Calculated properties

Task: estimate the r²SCAN result for Zr on Sc's site in cubic Sc2O3 (Ia-3) (charge +1, on the Sc site with 6 O at 2.08 to 2.16 Å, atom: O with 1 Zr at 2.08 Å and 3 Sc at 2.12 to 2.20 Å, 2.1 Å from the defect).
Answer: Bader charge of O (ground state) -1.37 e and change in the Bader charge of O (from the perfect crystal) 0.01 e

Q: What does rev-vdW-DF2 give for the reaction SiH4* + Cl* → SiH3* + HCl* on Si-terminated IrSi(011) (axes b < a < c) precovered with 8.9 Cl per nm² (1.57 nm² of surface per periodic cell) (remark: DFT didn't follow the whole path)?
A: The Si-H distance in the transition state (breaking bond) is 2.15 Å, the H-Cl distance in the transition state (forming bond) is 1.43 Å, the magnitude of the transition state's imaginary frequency (rigid slab) is 422 cm-1 and the net Bader charge on the adsorbate in the transition state is 0.49 e.

Task: estimate the LDA result for a zb-ZnO supercell with Li substituted at 8.33% of the cation positions and 4.17% of the O positions emptied to compensate (stress-free, Zn<sub>44</sub>Li<sub>4</sub>O<sub>46</sub> SQS supercell, one configuration) (remark: not checked against measurements).
Answer: lattice constant a 4.496 Å

Q: What does r2SCAN+rVV10 give for a shorted capacitor with a tetragonal BaTiO<sub>3</sub> (001) ferroelectric layer (P4mm) on SrRuO<sub>3</sub>(001) and under SrVO<sub>3</sub>(001), each electrode SrO-terminated at the film (17 cation planes thick, ending in TiO2, cubic perovskite SrRuO3 and cubic perovskite SrVO3 strained to fit the film, abrupt single-domain model, polarized away from the top interface, planes counted from the interface that the polarization points away from) (remark: not checked against measurements)?
A: The mean cation Bader charge in cation plane 7 is 2.30 e, the mean cation Bader charge in cation plane 8 is 1.56 e, the mean cation Bader charge in cation plane 9 is 2.29 e, the mean cation Bader charge in cation plane 10 is 1.56 e, the mean cation Bader charge in cation plane 11 is 2.29 e and the mean cation Bader charge in cation plane 12 is 1.56 e.

Q: What does PBEsol give for an isolated Ni adatom on strained Cu(110) (in-plane ε<sub>xx</sub> = ε<sub>yy</sub> = −3%) (remark: not checked against measurements)?
A: The hopping diffusion barrier in the second easiest direction is 1.776 eV and the barrier for exchange with a surface atom is 0.217 eV.

Q: What does HSE06 ΔSCF on r2SCAN geometries give for the O atom (of those within 4 Å) whose 1s level changes most at an O vacancy (charge +2) in amorphous multicomponent oxide with In, Ga and Zn cations in a mole ratio of 1:3:2 (remark: not checked against measurements; a learned potential made the glass; some sites include a lasting rearrangement of the glass)?
A: The scatter (1σ) of the core-level O 1s binding-energy shift (over 33 sites) is 0.46 eV.

Task: estimate the HSE06 result for the In<sub>Zr</sub> defect in m-ZrO<sub>2</sub> (charge 0, spin 1/2, about C1 symmetry, nucleus: O with 3 Zr at 2.18 to 2.30 Å and 1 In at 2.20 Å, 2.63 Å from the atom with the most spin) (remark: a lower, rearranged state exists).
Answer: principal ¹⁷O hyperfine value (smallest in size) 2.40 MHz, principal ¹⁷O hyperfine value (middle in size) 2.78 MHz, principal ¹⁷O hyperfine value (largest in size) -9.57 MHz and core-polarization part of the isotropic ¹⁷O hyperfine coupling 3.28 MHz

Task: estimate the r²SCAN result for an O atom (bonded to 2 In and 1 Ga at 2.00 to 2.10 Å) in amorphous indium-gallium oxide (1:2 In:Ga) (non-defective cell, melt-quench realization 6) (remark: such values missed their lab check; a learned potential made the glass).
Answer: quadrupole coupling C_Q of ¹⁷O -3.71 MHz and field-gradient asymmetry η 0.60

Task: estimate the r²SCAN result for an O atom (bonded to 2 Ga and 2 Zn; 2.77 Å from the defect) at an O vacancy holding one H (charge -1; as H on metal; the missing O was bonded to 1 In and 2 Ga; nearest metals Ga at 1.7 Å, Ga at 1.8 Å, In at 2.4 Å, Zn at 2.8 Å and Zn at 3.2 Å) in amorphous InGaZnO<sub>4</sub> (a-InGaZnO<sub>4</sub>) (remark: such values missed their lab check; a learned potential made the glass; metals trap two of the electrons, and in HSE06 such forms are almost never as stable as charge +1).
Answer: quadrupole coupling C_Q of ¹⁷O -4.12 MHz and field-gradient asymmetry η 0.69

Task: estimate the optB86b-vdW on r2SCAN geometries result for gold interstitial migration in TaN (P-62m) (remark: not checked against measurements).
Answer: migration barrier (along [001]) 3.18 eV, upper bound on the migration barrier (in all three dimensions) 3.60 eV, energy of the true interstitial above the lowest form, where it takes a host atom's site 0.74 eV and migration barrier as a true interstitial, never resting on a host atom's site 2.86 eV

Q: What does harmonic transition-state theory on optB88-vdW//rev-vdW-DF2 give for the reaction Ir(cod)(Cp)* → Ir(Cp)* + cod* on Ir(111) precovered with 5.6 CO per nm² (1.61 nm² cell, cod: 1,5-cyclooctadiene) (remark: the same calculation in rev-vdW-DF2 missed its lab check on clean surfaces' barriers; the barrier may be too high, as the path starts above the reactants' lowest state; DFT didn't follow the whole path; may be too fast, as any rise to the separated fragments isn't counted)?
A: The log10 of the forward rate constant in s⁻¹ (200 °C) is -7.5, the log10 of the forward rate constant in s⁻¹ (300 °C) is -3.9, the log10 of the forward rate constant in s⁻¹ (400 °C) is -1.3 and the log10 of the reaction probability per collision from the gas (300 °C, if the layer doesn't block it) is -10.9.

Task: estimate the PBEsol on rescaled r2SCAN geometries result for a free-standing (001) slab, 2.95 nm thick, of NbAs (I4<sub>1</sub>md) (20-atomic-layer slab, asymmetrically terminated, topmost layer Nb).
Answer: density of states at the Fermi level 0.308 states/(eV atom)

Q: What does LDA give for Cd-substituted perovskite CaTiO<sub>3</sub> (1 Cd on Ca sites per 8 formula units) (zero-stress geometry, space group Pm, pseudocubic a ≤ b ≤ c, one domain, T = 0 K, clamped lattice) (remark: the same calculation in r2SCAN+rVV10 missed its lab check; the perovskite cell's tilts and polarity may come from its cation order; the cell is polar, so this may be a frozen ferroelectric's response; r2SCAN+rVV10 overestimates undoped CaTiO3's permittivity)?
A: The mean static permittivity is 139, the static permittivity along a is 142, the static permittivity along b is 155 and the static permittivity along c is 120.

Q: What does HSE06 on r2SCAN+rVV10 geometries give for B1-phase GaN with Ca occupying 8.33% and Sn occupying 8.33% of cation sites (stress-free, Ga<sub>40</sub>Ca<sub>4</sub>Sn<sub>4</sub>N<sub>48</sub> SQS supercell, one configuration) (remark: the same calculation in r2SCAN+rVV10 missed its lab check)?
A: The energy relative to the wurtzite phase is 730.0 meV per formula unit.

Q: What does ωB97X-D3(BJ) give for the gas-phase conversion of PtH(CH<sub>3</sub>)(CO)<sub>2</sub> to PtH<sub>2</sub>(CO)<sub>2</sub> via protonolysis by H<sub>2</sub> with release of CH<sub>4</sub>?
A: The Pt-H distance (new bond in the first product) is 1.60 Å, the Pt-H Mayer bond order (new bond in the first product) is 0.85, the Hirshfeld charge on the Pt in the first product is 0.11 e, the H-C distance (new bond in the second product) is 1.10 Å and the H-C Mayer bond order (new bond in the second product) is 1.00.

Q: What does r²SCAN give for an O atom (bonded to 2 In and 2 Ga; 3.36 Å from the defect) at an O vacancy with one H 3.9 Å away (charge -1; as H on metal; the missing O was bonded to 1 In and 2 Ga; the metals nearest to the vacant site are In at 1.4 Å, Ga at 1.7 Å, Zn at 2.2 Å, Ga at 2.8 Å and Zn at 3.6 Å) in amorphous In-Ga-Zn oxide (In:Ga:Zn = 1:2:1) (remark: such values missed their lab check; a learned potential made the glass; metals trap two of the electrons, and in HSE06 such forms are almost never as stable as charge +1)?
A: The quadrupole coupling C_Q of ¹⁷O is 2.24 MHz and the field-gradient asymmetry η is 0.27.

Q: What does r2SCAN+rVV10 give for the etch step HBr(g) → Br (on 1 Al) + H (on 1 O), with the surface's O-Al and O-Al parted (HBr splitting its H-Br bond, starting over Al and O) on a-Al<sub>2</sub>O<sub>3</sub> surface at a coverage of 7.2 F nm⁻² (computational cell spanning 1.11 nm² in the surface plane) (remark: one patch of a glass that a learned potential made; the surface is metastable, as it has a lower form)?
A: The highest occupied level of the slab (before the step, relative to vacuum) is -8.39 eV, the lowest unoccupied level of the slab (before the step, relative to vacuum) is -3.91 eV and the change in the cell's outward dipole (at the transition state, from the surface before the step) is 0.00 e Å.

Q: What does LAK on r2SCAN geometries give for an O atom (bonded to 1 Ga and 2 Zn; 3.34 Å from the defect) at an O vacancy (charge 0; the missing O was bonded to 4 Zn; nearest metals Zn at 1.5 Å, Zn at 1.6 Å, Zn at 1.7 Å, Zn at 2.9 Å and Zn at 3.2 Å) in amorphous multicomponent oxide with In, Ga and Zn cations in a mole ratio of 5:1:6 (remark: such values missed their lab check; a learned potential made the glass)?
A: The quadrupole coupling C_Q of ¹⁷O is 4.72 MHz.

Task: estimate the r2SCAN on HSE06 geometries result for a N<sub>i</sub>-Nb<sub>Hf</sub> pair in monoclinic HfO<sub>2</sub> (P2<sub>1</sub>/c) (charge +1, spin 1/2, about C1 symmetry, nucleus: O with 2 Hf at 2.06 Å and 1 Nb at 2.10 Å, 2.6 Å from the atom with the most spin) (remark: this charge is never the stable one).
Answer: quadrupole coupling eQVzz/h of ¹⁷O -1.47 MHz and net spin on the atom (in its Voronoi cell) 0.030 electrons

Q: What does DD-r2SCAN give for Cd on Ga's site next to Cd on Ga's site in wurtzite GaN (P63mc) (in its lowest form at each charge) (remark: the spin is unsure; not checked against measurements)?
A: The relaxation volume (charge +1, Fermi level at the valence band top) is 17.5 Å³, the relaxation volume (charge +1, Fermi level at the conduction band bottom) is 23.5 Å³, the slope of the formation energy with tensile biaxial strain in the (001) plane (charge +1, Fermi level at the valence band top) is -370 meV/%, the slope of the formation energy with tensile strain under uniaxial stress along [100] (charge +1, Fermi level at the valence band top, minimum over orientations) is -163 meV/% and the slope of the formation energy with tensile strain under uniaxial stress along [100] (charge +1, Fermi level at the valence band top, maximum over orientations) is -72 meV/%.

Q: What does HSE06 give for the Au<sub>Al</sub> defect in zinc-blende AlP (F-43m)?
A: The highest stable charge is 1 e and the lowest stable charge is -2 e.

Q: What does rev-vdW-DF2 with HSE06 band edges give for the Fe<sub>Ga</sub> defect in AlGa<sub>3</sub>P<sub>4</sub> (P-43m) (ordered compound, μ<sub>i</sub> set to the pure elements) (remark: not checked against measurements)?
A: The formation energy with Fermi level in mid gap is 1.69 eV and the most stable charge with Fermi level in mid gap is -1 e.

Task: estimate the PBE0-D3(BJ)/SMD//B3LYP-D4 result for F⁻-induced Si–O bond scission in Si(CH<sub>3</sub>)<sub>2</sub>(OH)–OSi(OH)<sub>3</sub> (low-k SiCOH cluster model) in aqueous solution (with 3 extra explicit water molecules and 1 M etchant, via an associative route) (remark: this method missed its lab check).
Answer: Gibbs energy barrier at 25 °C (largest rise from the reactants or any minimum reached first) 79.0 kJ/mol and log10 of the Eyring rate per bond in s⁻¹ (25 °C, 1 mol/L of etchant) -1.1

Task: estimate the HISS result for interstitial oxygen near the interface between Al<sub>2</sub>O<sub>3</sub> and Ge(001) (1.5 Å into the Ge from interface 2, the lower (001) face of Ge against Al2O3, bonded to 2 Ge at charge 0, bonded to 1 Al + 2 Ge at charge -2, Fermi level at the VBM of Ge, against O2 molecules) (remark: one site in one model; not checked against measurements).
Answer: formation energy (charge -2) -0.10 eV

Q: What does r²SCAN give for a free-standing 1.94 nm thick (001) film of Al3Zr (I4/mmm) (D023 structure, 13 atomic layers, both faces Al-terminated and cut 2.14 Å above the next Al/Zr layer, 300 K, current along [010]) (remark: not checked against measurements)?
A: The ballistic conductance per width (Fermi level shifted by -0.2 eV) is 9.80 G₀/nm, the ballistic conductance per width (Fermi level shifted by -0.1 eV) is 11.4 G₀/nm, the ballistic conductance per width (Fermi level shifted by +0.1 eV) is 13.1 G₀/nm and the ballistic conductance per width (Fermi level shifted by +0.2 eV) is 13.5 G₀/nm.

Q: What does G0W0@ωB97X-D3(BJ)//ωB97X-D3(BJ) give for gaseous ZnH(hmds) (name: (bis(trimethylsilyl)amido)hydridozinc) (remark: not checked against measurements)?
A: The binding energy of occupied level 20 (counted from the highest, with levels of like energy grouped) is 22.5 eV, the binding energy of occupied level 21 (counted from the highest, with levels of like energy grouped) is 22.8 eV and the binding energy of occupied level 22 (counted from the highest, with levels of like energy grouped) is 24.6 eV.

Task: estimate the PBEsol result for polar orthorhombic ZrO<sub>2</sub> (space group Pca2_1) with 9.38% of the cations replaced by La and 9.38% by V (mechanically free, single SQS configuration Zr<sub>26</sub>La<sub>3</sub>V<sub>3</sub>O<sub>64</sub>, uniform polarization flip, spacer layers turn polar and polar layers turn into spacers) (remark: the same calculation in r2SCAN+rVV10 missed its lab check; the polar phase is strongly distorted; real films switch at far lower fields).
Answer: intrinsic coercive field from the path's steepest slope (forward) 4.7 MV/cm and intrinsic coercive field from the path's steepest slope (backward) 5.4 MV/cm

Task: estimate the r²SCAN result for an In atom (bonded to 5 O; 3.65 Å from the defect) at an O vacancy with one H 3.3 Å away (charge -1; as H on metal; the missing O was bonded to 2 Ga and 1 Zn; the metals nearest to the vacant site are Ga at 1.6 Å, In at 2.0 Å, Ga at 2.2 Å, Zn at 3.3 Å and In at 3.7 Å) in amorphous In-Ga-Zn oxide (In:Ga:Zn = 10:1:1) (remark: not checked against measurements; a learned potential made the glass; it may ionize in a larger cell; metals trap two of the electrons, and in HSE06 such forms are almost never as stable as charge +1; includes a lasting rearrangement of the glass; without the cell's charged background, about 0.2 eV higher per unit of positive charge; with the core hole its sign may differ).
Answer: initial-state In 1s binding-energy shift (relative to its element's mean in the defect-free film) 0.40 eV and initial-state In 1s binding-energy shift (relative to the same atom without the defect) 0.04 eV

Task: estimate the RPBE on rescaled rev-vdW-DF2 geometries result for arsenic replacing one titanium atom 1.0 Å below the silicon-terminated (021) face of C49-TiSi<sub>2</sub> (axes a < c < b, As relaxes off the site) (remark: the same calculation in rev-vdW-DF2 missed its lab check on pure metals; the real surface would probably be partly covered by its own adatoms; reference state: metastable, as a structure with a displaced host atom lies lower).
Answer: segregation energy (from the like site 4.5 Å deep, negative if this site is favored) -1.93 eV

Q: What does HSE06 give for a S<sub>C</sub>-N<sub>C</sub> pair in 4H-SiC (4H polytype, charge 0, spin 1/2, on the hexagonal site of C and the quasi-cubic site of C, about Cs symmetry, nucleus: C with 4 Si at 1.89 to 1.90 Å, 3.56 Å from the atom with the most spin) (remark: probably depends on the cell's size)?
A: The isotropic ¹³C hyperfine coupling a is 30.0 MHz, the axial ¹³C hyperfine coupling b (A∥ = a + 2b) is 0.13 MHz, the net spin on the atom (in its Voronoi cell) is 0.005 electrons and the net s spin on the atom (in its PAW sphere) is 0.004 electrons.

Q: What does HSE06 give for the Os<sub>Si</sub> defect in β-Si<sub>3</sub>N<sub>4</sub> (charge +1, spin 1/2, about Cs symmetry, nucleus: N with 2 Si at 1.75 Å and 1 Os at 1.96 Å, 1.96 Å from the atom with the most spin)?
A: The principal ¹⁴N hyperfine value (smallest in size) is -1.83 MHz, the principal ¹⁴N hyperfine value (middle in size) is -5.25 MHz, the principal ¹⁴N hyperfine value (largest in size) is -6.56 MHz and the core-polarization part of the isotropic ¹⁴N hyperfine coupling is -0.38 MHz.

Task: estimate the ωB97X-D3(BJ) result for the product complex of the gas-phase ligand exchange Rh(Me-amd)(CO)2 + Si2H6 → RhH(CO)2 + CH3NC(CH3)N(CH3)SiH2SiH3 (singlet; Me-amd: N,N'-dimethylacetamidinate).
Answer: Rh-N distance (bond that the reaction breaks) 3.28 Å, Rh-N Mayer bond order (bond that the reaction breaks) 0.00, Si-H distance (bond that the reaction breaks) 3.73 Å, Si-H Mayer bond order (bond that the reaction breaks) 0.00, Rh-H distance (bond that the reaction forms) 1.59 Å and Rh-H Mayer bond order (bond that the reaction forms) 0.87